First-principles data

Task: estimate the HISS result for the (112̄0) surface of AlBAs₂ in R3m (slab thickness = 3.7 Å).
Answer: electron affinity 4.18 eV

Task: estimate the SevenNet-l3i5+D3(BJ) (machine-learned potential) result for a neutral O interstitial in Hf3TiSe8 in R-3m (24-atom cell, from the pure elements).
Answer: formation energy -2.21 eV